| Formula | Space group | System | Method | Remark | Result |
|---|---|---|---|---|---|
| monoclinic Ni5CrC2N2 | Cm, no. 8 | at 1.5 GPa | DFT (LDA) | - | N(E) within ~0.2 eV of EF 0.588 states/eV per atom |
| cubic Au7Zr | Fm-3m, no. 225 | - | LAK | - | N(E) within ~0.2 eV of EF 0.821 states/eV per atom |
| Hf2IrSi2 | P4/mbm | +3% shear strain between [100] and [001] | DFT-PBEsol | - | N(E) within ~0.2 eV of EF 0.414 states/eV per atom; strain energy 5.897 meV per atom; shear stress σs 3.907 GPa |
| orthorhombic VZr2N3 | Immm, no. 71 | - | DFT-r2SCAN | - | N(E) within ~0.2 eV of EF 0.342 states/eV per atom; spin polarisation in the vicinity of the Fermi level 30.27 %; maximum site-projected spin moment 1.942 μB |
| tetragonal Cu5MnSb | P4/mmm, no. 123 | - | WC | - | N(E) within ~0.2 eV of EF 0.466 states/eV per atom; spin polarisation in the vicinity of the Fermi level -24.76 %; maximum site-projected spin moment 3.476 μB |
| tetragonal Ga5Cr2Ti | I4/mmm, no. 139 | - | DFT-PBEsol | not the ground state | N(E) within ~0.2 eV of EF 0.799 states/eV per atom; spin polarisation in the vicinity of the Fermi level 51.90 %; maximum site-projected spin moment 1.583 μB |
| orthorhombic CuPt5 | Cmmm, no. 65 | on the lattice of Pt5Au | DFT-r2SCAN | - | N(E) within ~0.2 eV of EF 1.030 states/eV per atom |
| trigonal AlCo2Si2 | P-3m1, no. 164 | - | DFT-HSE06 | - | N(E) within ~0.2 eV of EF 0.209 states/eV per atom |
| tetragonal Co6VGe | P4/mmm, no. 123 | -1.5% biaxial strain in the (001) plane, other dimensions held | TASK | doubtful | N(E) within ~0.2 eV of EF 1.088 states/eV per atom; spin polarisation in the vicinity of the Fermi level -66.26 %; maximum site-projected spin moment 1.648 μB |
| tetragonal In5AgCu3 | I-4m2, no. 119 | +1.5% shear strain between [001] and [100] | DFT-r2SCAN | - | N(E) within ~0.2 eV of EF 0.307 states/eV per atom; strain energy 0.377 meV per atom; shear stress σs 0.391 GPa |
| orthorhombic RhIrMnV | Pmmm, no. 47 | +4.5% biaxial strain in the (001) plane, other dimensions held | v2-sregTM | doubtful | N(E) within ~0.2 eV of EF 0.976 states/eV per atom; average Fermi velocity 3.501 10⁵ m/s; spin polarisation in the vicinity of the Fermi level -33.38 %; maximum site-projected spin moment 2.853 μB |
| hexagonal Zr3O | P6322, no. 182 | at 5 GPa | TM | - | N(E) within ~0.2 eV of EF 0.649 states/eV per atom |
| orthorhombic Hf4CN3 | Cmmm, no. 65 | - | WC | - | N(E) within ~0.2 eV of EF 0.268 states/eV per atom |
| cubic PdPt7 | Fm-3m, no. 225 | +1.5% biaxial strain in the (001) plane | TM | - | N(E) within ~0.2 eV of EF 1.855 states/eV per atom; strain energy 4.738 meV per atom; mean in-plane stress σ∥ (positive = tensile) 3.143 GPa |
| GdPt3Ge | P4mm | on the lattice of ScPt3Ge | DFT-r2SCAN | - | N(E) within ~0.2 eV of EF 0.403 states/eV per atom; spin polarisation in the vicinity of the Fermi level -4.74 %; G_VRH 66.46 GPa; Hill-averaged Young's modulus 173.6 GPa; second-order elastic constant C11 242.1 GPa; second-order elastic constant C12 142.6 GPa |
| orthorhombic Co2YCaSi | Imm2, no. 44 | - | MS1 | - | N(E) within ~0.2 eV of EF 0.515 states/eV per atom |
| NbPt2Al3 | P4/mmm | - | AM05 | - | N(E) within ~0.2 eV of EF 0.426 states/eV per atom |
| Lu3CP | Cmcm | on the lattice of Sc3CP | DFT-r2SCAN | - | N(E) within ~0.2 eV of EF 0.605 states/eV per atom; G_VRH 80.12 GPa; Hill-averaged Young's modulus 206.6 GPa; isotropic Poisson ratio (VRH) 0.289; longitudinal wave speed cL in a polycrystal 4.882 km/s; polycrystalline transverse sound velocity 2.659 km/s |
| orthorhombic Ir4RuCr4 | Imm2, no. 44 | - | DFT (LDA) | doubtful: the average over energy may be far from the value at the Fermi level itself, and can even change the other way | N(E) within ~0.2 eV of EF 1.199 states/eV per atom |
| hexagonal GaYGe | P63/mmc, no. 194 | - | DFT-HSE06 | - | N(E) within ~0.2 eV of EF 0.189 states/eV per atom |
| rhombohedral Ta5Nb2 | R-3m, no. 166 | on the lattice of Nb2W5 | AM05 | - | N(E) within ~0.2 eV of EF 1.230 states/eV per atom |
| cubic tantalum monophosphide | Fm-3m, no. 225 | - | DFT (LDA) | - | N(E) within ~0.2 eV of EF 0.691 states/eV per atom; average Fermi velocity 7.143 10⁵ m/s |
| L12 Rh3V | - | +2.4% biaxial strain in the (111) plane | M06-SX | - | N(E) within ~0.2 eV of EF 0.319 states/eV per atom; average Fermi velocity 8.803 10⁵ m/s |
| orthorhombic Cu3Mo4 | Fmmm, no. 69 | on the lattice of Mo4Ag3 | HISS | - | N(E) within ~0.2 eV of EF 0.593 states/eV per atom |
| monoclinic SnTiSSe3 | Cm, no. 8 | - | DFT (LDA) | - | N(E) within ~0.2 eV of EF 0.328 states/eV per atom |
| Ni5In2Sn | I4/mmm | - | DFT-r2SCAN | doubtful | N(E) within ~0.2 eV of EF 0.578 states/eV per atom |
| cubic palladium monotelluride | Fm-3m, no. 225 | - | DFT (LDA) | - | N(E) within ~0.2 eV of EF 0.636 states/eV per atom; average Fermi velocity 9.286 10⁵ m/s |
| orthorhombic WVZr | Imma, no. 74 | +2.4% uniaxial strain along [001], other dimensions held | DFT-r2SCAN | - | N(E) within ~0.2 eV of EF 1.258 states/eV per atom; strain energy 7.003 meV per atom; uniaxial stress (+ tensile, − compressive) 5.370 GPa |
| tetragonal SnBa5 | P4/mmm, no. 123 | on the lattice of Ba5Ga | DFT-HSE06 | doubtful | N(E) within ~0.2 eV of EF 1.076 states/eV per atom |
| orthorhombic BiTiTa2 | Cmcm, no. 63 | on the lattice of Hf2TiBi | DFT-r2SCAN | - | N(E) within ~0.2 eV of EF 0.738 states/eV per atom |
| tetragonal AlZnMg6 | P4/mmm, no. 123 | - | TPSS | - | N(E) within ~0.2 eV of EF 0.392 states/eV per atom |
| tetragonal Ir2NpSi2 | P4/nmm, no. 129 | +0.75% uniaxial strain along [001] | DFT-r2SCAN | not the ground state | N(E) within ~0.2 eV of EF 0.764 states/eV per atom; spin polarisation in the vicinity of the Fermi level 43.30 %; maximum site-projected spin moment 3.474 μB; strain energy 0.658 meV per atom; uniaxial stress (+ tensile, − compressive) 1.638 GPa |